DFT results

Within DFT (r2SCAN), the (110) surface of TiMnFeCo (space group F-43m) (8.1 Å film) (remark: doubtful) is found to have a net magnetization of 1.42 Bohr magnetons per atom.
Within HSE03, a freestanding sheet of TiSnPt$_{2}$Se$_{8}$ is found to have an E$_{vac}$ − E$_{VBM}$ of 5.74 eV.
Cd substituting for Mg (next to 12 Mg) in Mg7Au (space group Fm-3m) (1 in 56) was studied in DFT (r2SCAN), where its ΔE$_{sub}$ equals -0.57 eV.
Rh$_{4}$NiPt$_{3}$Ge$_{4}$ (space group P$\bar{4}$3m, no. 215) was studied in DFT-PBEsol, where its ΔH$_{f}$ equals -0.42 eV/atom.
Within r²SCAN+D3(BJ)-ATM, the (010) surface of YHOS (space group P2$_{1}$/m, no. 11) (3.9 Å thin film) is found to have a γ$_{surf}$ of 0.73 J/m2.
Within DFT (r2SCAN), P substituting for O in Zr6NO (space group P-31c) (1 in 4) is found to have a cell parameter a of 5.699 Å, a lattice parameter c of 10.64 Å, a mean dopant–neighbour distance over the 6 closest atoms of 2.503 Å and a ΔV/V (per-atom volumes) of 3.170 %.
Within MGGAC, chlorine replacing selenium (site 2 of 2) in NbW$_{3}$S$_{6}$Se$_{2}$ (space group P3m1, no. 156) (1 out of 8) is found to have a mean density of states in a window of roughly ±0.4 eV centred on E$_{F}$ of 0.286 states/eV per atom.
Within hybrid DFT (HSE06), the (001) surface of CuCo$_{2}$As$_{2}$O$_{8}$ (space group P$\bar{1}$, no. 2) (6.2 Å thin film) is found to have an E$_{vac}$ − E$_{VBM}$ of 8.12 eV.
The (100) surface of YTi$_{2}$Co$_{2}$ (space group I4/mmm, no. 139) (8.2 Å thin film) was studied in HISS (remark: doubtful: it includes the strain energy of another functional's geometry), where its γ$_{surf}$ equals 1.83 J/m2.
Ta$_{4}$Pt$_{4}$Al$_{3}$In (space group P$\bar{4}$3m, no. 215) was studied in DFT-PBEsol, where its volume per atom equals 18.5 Å³ per atom.
Within DFT (r2SCAN), Se substituting for Al in ZnAl2O4 spinel (space group Fd-3m) (1 in 16) is found to have a cell parameter a of 8.136 Å, a mean dopant–neighbour distance over the 6 closest atoms of 2.164 Å and a ΔV/V (per-atom volumes) of 2.095 %.
Within N12-SX, the (100) surface of ThCuAsO (space group P4/nmm, no. 129) (7.9 Å thin film) (remark: doubtful: this k-mesh is coarse for a metal) is found to have an EA of 2.65 eV.
The (010) surface of AuCoS2 (space group P2/c) (13.2 Å film) was studied in DFT (r2SCAN), where its workfunction equals 5.10 eV.
Within mBEEF, the (0001) surface of Mn$_{3}$Ni (space group P6$_{3}$/mmc, no. 194) (7.8 Å thin film) is found to have a workfunction of 5.28 eV.
A freestanding sheet of BiInSb$_{2}$Se$_{6}$ (space group Cm, no. 8) (1 layer thick) was studied in r²SCAN+D3(BJ), where its calculated electronic band gap equals 1.00 eV.
The (11-20) surface of WSiC2 (space group R3m) (9.3 Å film) was studied in DFT (LDA), where its calculated electronic band gap equals 0.00 eV.